Simulation summary

metal-insulator-metal stack (amorphous Al2O3, TiN(001) electrodes, O excess of 5.2 atoms/nm²), model's 39 Ti atoms bonded to six N in the electrode in a stack
functional: PBEsol on r2SCAN geometries
remark: atoms' shifts narrowly missed their lab check; one small model of the interface; the stack has a lower, rebuilt form
mean initial-state Ti 2p binding-energy shift (relative to the mean line inside the electrode): 0.09 eV
lowest initial-state Ti 2p binding-energy shift (relative to the mean line inside the electrode): -0.06 eV
highest initial-state Ti 2p binding-energy shift (relative to the mean line inside the electrode): 0.27 eV

amorphous HfO2 capacitor with TiN(001) electrodes, model's 39 Ti atoms bonded to six N in the electrode in a stack
functional: PBEsol on r2SCAN geometries
remark: atoms' shifts narrowly missed their lab check; one small model of the interface; the stack has a lower, rebuilt form
mean initial-state Ti 2p binding-energy shift (relative to the mean line inside the electrode): -0.09 eV
lowest initial-state Ti 2p binding-energy shift (relative to the mean line inside the electrode): -0.21 eV
highest initial-state Ti 2p binding-energy shift (relative to the mean line inside the electrode): 0.04 eV

orthorhombic Hf0.5Zr0.5O2 slab between the (111) surfaces of two TiN electrodes, with a further 5.6 O atoms per square nanometre, model's 40 Ti atoms bonded to six N in the electrode in a stack
functional: PBEsol on r2SCAN geometries
remark: atoms' shifts narrowly missed their lab check; one small model of the interface; the oxide has a head-to-head domain wall
mean initial-state Ti 2p binding-energy shift (relative to the mean line inside the electrode): 0.00 eV
lowest initial-state Ti 2p binding-energy shift (relative to the mean line inside the electrode): -0.05 eV
highest initial-state Ti 2p binding-energy shift (relative to the mean line inside the electrode): 0.08 eV